Calculated properties

* Pd5CdAs in P4/mmm, r2SCAN structure: r²SCAN+SOC product ρλ of resistivity and mean free path (constant mean free path, along a) 16.9 ×10⁻¹⁶ Ω m², product ρλ of resistivity and mean free path (constant mean free path, along c) 12.7 ×10⁻¹⁶ Ω m², product ρλ of resistivity and mean free path (constant mean free path, from the conductivity's mean over directions) 15.2 ×10⁻¹⁶ Ω m²